Calculated properties

Calculations on cubic CaHg₂Cd (No. 225) with r²SCAN+rVV10 yield a shear modulus μ of 15 GPa and a Young's modulus E of 40 GPa.